1. YHfCu4Al2 intermetallic (P-6m2): rVV10 atomic volume 17 Å^3/atom
2. iron antimonide FeSb2 (I4/mcm): HSE ΔEf 0.1 eV/atom; vs measured: FeSb2 (Pnnm): formation enthalpy -15.1 kJ/mol (298 K)
3. strontium silver magnesium phosphide Sr3Ag2Mg2P4 (P-3m1), under biaxial strain of +2% in the (10-10) plane, other dimensions fixed: r²SCAN avg. NN distance rNN 2.762 angstrom, shortest Sr–neighbor distance in the first coordination shell 3.191 angstrom, longest Sr–X distance (X = first-shell neighbor) 3.742 angstrom
4. Al1 As1 In1 Sb1 (P2221): GGA-PBEsol ΔEf -0.2 eV/atom
5. SrTiPt2Al (I-4m2): HSE atomic volume 20 Å^3/atom
6. L12 FePd3 (Pm-3m), external pressure of 7.5 GPa: GGA-PBEsol (remark: without LO-TO splitting) highest phonon wavenumber at q = 0 (without LO–TO splitting) 245 cm-1
7. B2 Cd1 O6 Si1 (R-3): GGA-PBEsol ΔEf -2.3 eV/atom
8. Br2 Ca1 H4 O2 (C2/m): LDA (remark: doubtful: it includes the strain energy of another functional's geometry) ΔEf -1.7 eV/atom
9. Ru2Co3Ag intermetallic (P4/mmm): MACE-MPA-0 (machine-learned potential) atomic volume 13 Å^3/atom
10. copper phosphide Cu2P (Fm-3m): r²SCAN atomic volume 13 Å^3/atom
11. lanthanum indium aluminum nitride LaInAl2N4 (I-4), at the lattice parameters of YInAl2N4: HSE calculated band-gap energy 2.4 eV
12. Fe2 Ge4 Ir1 Ru1 Sr2 (C222): r²SCAN calculated band-gap energy 0.0 eV